First-principles data

We ran r2SCAN on the complex formed by lithium at the gallium position and aluminum at the gallium position (Li_Ga–Al_Ga) in β-Ga2O3 (space group C2/m) (charge -2, on the Ga site with 6 O at 1.94 to 2.07 Å, atom: Al with 6 O at 1.80 to 2.09 Å, part of the defect) and found that its Bader charge of Al (ground state) is 2.53 e. When the complex formed by antisite gallium on the arsenic sublattice and carbon at the arsenic position (Ga_As–C_As) in AsGa (charge 0, spin 1/2, about Cs symmetry, nucleus: Ga with 3 As at 2.41 to 2.48 Å and 1 Ga at 2.52 Å, 2.52 Å from the atom with the most spin, mean of 2 alike) is calculated with HSE06 (remark: probably depends on the cell's size), the net spin on the atom (in its Voronoi cell) is 0.135 electrons, the net s spin on the atom (in its PAW sphere) is 0.013 electrons, the net p spin on the atom (in its PAW sphere) is 0.104 electrons and the net d spin on the atom (in its PAW sphere) is 0.011 electrons. When the band of the rock of CH3 bonded to N (mixed with the antisymmetric N-C stretch of CH3 bonded to N; the 3rd highest in wavenumber of 3 such; one mode per cell) at the reacting site after the step Hf(NMe2)4 → Hf(NMe2)3* + NMe2* on (2×2)-O/Ru(0001), 0.25 ML in hcp hollow sites (lateral cell size 1.0 nm²) is calculated with rev-vdW-DF2 (remark: not checked against measurements; the product may have lower forms), the infrared intensity (per cell, field normal to the surface) is 0.0 km/mol. We ran rev-vdW-DF2 on an ordered monolayer of the thiol C6HF5S (R-SH → RS* + ½ H2, R = pentafluorophenyl) on bare Cu(100) surface (2-molecule cell, 3.16 molecules/nm²) (remark: not checked against measurements) and found that its work function of the uncoated surface is 4.80 eV. When an ordered monolayer of the silanetriol C18H40O3Si (O-H* + R-Si(OH)3 → O-Si(OH)2R* + H2O, R = octadecyl) on hydroxylated α-Al2O3(1-102) with 4.1 μ1-OH and 4.1 bridging OH per nm² (1-molecule cell, 4.11 molecules/nm²) is calculated with rev-vdW-DF2 (remark: this kind of calculation missed its lab check; such changes were mostly too negative; the silanes aren't cross-linked), the change in work function on coating (the step in the vacuum level, with no band bending) is -0.14 eV. We ran r2SCAN on F on C's site next to Ge on Si's site in 4H-SiC (space group P63mc) (4H polytype, charge +1, on the C site with 4 Si at 1.89 Å and the Si site with 4 C at 1.89 to 1.90 Å) (remark: such values missed their lab check) and found that its initial-state C 1s binding-energy shift from the perfect crystal (mean over 2 atoms 3.1 Å from the defect's centre) is 0.83 eV, its initial-state Si 2p binding-energy shift from the perfect crystal (one atom 3.2 Å from the defect's centre) is 0.39 eV, its initial-state Si 2p binding-energy shift from the perfect crystal (one atom 3.6 Å from the defect's centre, the lower in value of 2 sorts there) is 0.19 eV, its initial-state Si 2p binding-energy shift from the perfect crystal (one atom 3.6 Å from the defect's centre, the higher in value of 2 sorts there) is 0.47 eV, its initial-state C 1s binding-energy shift from the perfect crystal (mean over 2 atoms 3.6 Å from the defect's centre, the lower in value of 2 sorts there) is 0.43 eV and its initial-state C 1s binding-energy shift from the perfect crystal (one atom 3.6 Å from the defect's centre, the higher in value of 2 sorts there) is 0.77 eV. When a free-standing (110) film of 10 cation layers cut from zinc blende (F-43m) ZnO (indexing cell 4.5 × 4.5 × 4.5 Å, surface cell 2×2, H2O coverage per face: 6 per 58 Å²) is calculated with LDA on r²SCAN+rVV10 geometries (remark: the same calculation in r2SCAN+rVV10 missed its lab check), the surface energy (mean of both faces, relative to the crystal and free H2O at 0 K) is -1.10 J/m2 and the energy change from the bare film (per H2O taken up, negative if favorable) is -1.395 eV. We ran B3LYP-D4/C-PCM on the second transition state in the aqueous oxidation of the Si-Si bond of Si(SiH3)F2-SiH3 (a cluster model of silicon) by H2O2 (2 further explicit waters, etchant at 1 mol/L, multistep oxidation; at this point: Si-O forms, Si-Si breaks, O-O breaks and 2 H transfers) and found that its Si-Si distance (bond to the leaving group) is 2.425 Å and its magnitude of the imaginary frequency is 441 cm-1. We ran r²SCAN+rVV10 on polar orthorhombic (Pca21) HfO2 with N on 3.12% of the anion sites and compensating vacancies on 1.56% of the O sites ((111) film at 0% biaxial strain, Hf32O61N2 cell, uniform polarization reversal with the polar and spacer layers swapping roles) and found that its mean travel of the anions relative to the cations is 0.552 Å and its effective charge of an anion over its travel is -1.98 e. We ran r²SCAN+rVV10//rev-vdW-DF2 on SiH3N(CH3)2 on Si-terminated NbSi2(10-12) with 13.7 preadsorbed Si atoms per nm² (simulation cell of 1.53 nm² in the surface plane) (remark: the same calculation in rev-vdW-DF2 missed its lab check on clean surfaces; the surface itself rearranges; the layer has a lower arrangement that the search missed) and found that its adsorption energy (negative if bound) is -1.11 eV. We ran HSE06 on r²SCAN geometries on an H atom (neighbours Ga at 1.58 Å (which has 4 O), Zn at 2.09 Å (4 O); nearest O at 2.66 and 2.70 Å) at an O vacancy with one H 3.6 Å away (charge 0; as H on metal; the missing O was bonded to 1 Ga and 3 Zn; the metals nearest to the vacant site are Zn at 1.4 Å, Ga at 1.8 Å, Ga at 3.2 Å, Zn at 3.4 Å and Ga at 3.6 Å) in amorphous mixed oxide of indium, gallium and zinc in the atomic proportions 1:3:2 (remark: a learned potential made the glass; this form is never the stable one in HSE06) and found that its net s spin on the atom (in its PAW sphere) is 0.000 electrons. When the decomposition of surface-bound SiH(CH3)3 to surface-bound Si(CH3)3 and H on Ir(111) with 7.8 coadsorbed Si atoms per nm² (simulation cell of 1.03 nm² in the surface plane) is calculated with RPBE//rev-vdW-DF2, the energy of the transition state relative to the gas-phase reactant is 0.58 eV. When Mg_6 on α-cristobalite SiO2(101) with 4.9 F/nm² (most stable configuration found, no reaction with the surface) is calculated with rev-vdW-DF2 (remark: the same calculation in r2SCAN+rVV10 missed its lab check), the binding energy per atom against isolated adatoms (positive if bound) is 0.22 eV, the energy to detach one atom as an isolated adatom is 0.30 eV, the energy per atom relative to the bulk metal is 1.01 eV, the binding energy per atom against free atoms (positive if bound) is 0.36 eV, the energy to split into adsorbed clusters of 4 and 2 atoms is 0.49 eV and the energy to split into adsorbed clusters of 3 and 3 atoms is 0.89 eV. When one Ge atom on the otherwise adsorbate-free, distorted (100) surface of cubic TaN is calculated with RPBE (remark: not checked against measurements; a soft, vacancy-free slab, unlike the real crystal), the adsorption energy from the free atom (negative if bound) is -3.174 eV. We ran HSE06 on interstitial hydrogen in amorphous indium silicon zinc oxide (In:Si:Zn = 3:1:2) (sample #4, 145 atoms) (remark: a learned potential made the glass; the activation energy is too high, to judge by measurements on In-Ga-Zn oxides) and found that its long-range migration barrier from the deepest site (charge +1) is 1.16 eV. When trigonal N4Si3 (space group P31c) (α-Si3N4-type, shear plane (0001), shear direction [11-20], stress-free in all other components) is calculated with RPBE (remark: the indices depend on the axes' setting, which may be turned 180° about c from the usual one), the true shear stress (at 36.8% shear strain) is 39.3 GPa and the true shear stress (at 38.5% shear strain) is 36.6 GPa. We ran rev-vdW-DF2 on the formation of 2 NH2* from N2H4* on Mo(110) at a precoverage of 1.1 C6H6 nm⁻² (simulation cell of 1.75 nm² in the surface plane) and found that its N-N distance in the transition state (breaking bond) is 1.76 Å, its magnitude of the transition state's imaginary frequency (rigid slab) is 569 cm-1, its net Bader charge on the adsorbate in the transition state is -0.23 e and its zero-point correction to the forward barrier is -0.10 eV. We ran r²SCAN+rVV10 on rev-vdW-DF2 geometries on an ordered monolayer of the carboxylic acid C12H22O2 (R-COOH → RCOO* + ½ H2, R = undec-10-enyl) on bare Al(111) (remark: this kind of calculation missed its lab check) and found that its packing density with the lowest energy per molecule (out of 3.63, 4.15 and 4.84) is 4.15 molecules/nm². When hydrogen at the symmetric [001] tilt boundary Σ13 (510) of bcc tungsten (at interstitial sites, 3.91 atoms nm⁻² of solute) is calculated with PBEsol + Landauer transport (remark: the same calculation in r2SCAN missed its lab check on pure metals' clean boundaries; may not be converged), the specific resistance added to the clean boundary's is -0.066 fΩ m², the specific resistance is 0.688 fΩ m², the mean electron reflection probability is 39.8 % and the Landauer conductance per area is 0.5777 ×10¹⁵ S/m². We ran r²SCAN+rVV10 on the reaction Si-O + H2 → Si-H + H-O of one molecule with one Si-O bond in amorphous SiOₓ with x = 1.5 (modelled as Si44O66) (at one 1.62 Å bond picked as typical, with the attacked Si bonded to 3 O and 1 Si, and the leaving O to 2 Si at an angle of 148° to the bond) (remark: this method missed its lab check on reaction energies; the glass is a bond-switching model) and found that its reaction energy (from the free gas and the empty glass, negative if favourable) is 1.78 eV. We ran ωB97M-V/C-PCM//B3LYP-D4 on the aqueous cleavage of the Si-C bond of Si(OH)-CH2 at a corner of the cage Si4(CH2)6, whose other corners bear H (a cluster model of SiC) by water (in pure water, 3 extra waters treated explicitly, associative pathway other than the most favorable one found) (remark: this method missed its lab check) and found that its Gibbs energy barrier at 25 °C (largest rise from the reactants or any minimum reached first) is 219.7 kJ/mol. When an O atom (bonded to 1 Ga and 3 Zn; 3.21 Å from the defect) at an O vacancy (charge +2; the missing O was bonded to 4 Zn; nearest metals Zn at 2.0 Å, Zn at 2.2 Å, Zn at 2.6 Å, Zn at 2.9 Å and Zn at 3.3 Å) in amorphous Ga-Zn oxide (Ga:Zn = 1:5) is calculated with HSE06 on r²SCAN geometries (remark: such values missed their lab check; a learned potential made the glass), the quadrupole coupling C_Q of ¹⁷O is -4.06 MHz. When the reaction Ni(iPr-amd)2(g) + 5/2 [AlH(CH3)2]2(g) → NiAl3(s) + 2 Al(iPr-amd)(CH3)2(g) + CH3(g) + 5 CH4(g) (iPr-amd: N,N'-diisopropylacetamidinate) is calculated with r²SCAN+rVV10//rev-vdW-DF2 (remark: this method missed its lab check, putting depositions too far uphill), the electronic reaction energy is -6.25 eV, the reaction free energy with each gas at 1 bar (200 °C) is -8.46 eV, the reaction free energy with each gas at 1 bar (300 °C) is -8.95 eV and the reaction free energy with each gas at 1 bar (400 °C) is -9.43 eV. We ran r2SCAN on a free-standing 1.05 nm thick (10-11) film of hexagonal Re (space group P63/mmc) (10-atomic-layer slab, Re-terminated on both sides with an unrelaxed first interlayer spacing of 0.35 Å) and found that its relaxed interlayer spacing (layers 1 and 2 from the top) is 0.312 Å, its relaxed interlayer spacing (layers 2 and 3 from the top) is 1.754 Å and its relaxed interlayer spacing (layers 3 and 4 from the top) is 0.251 Å.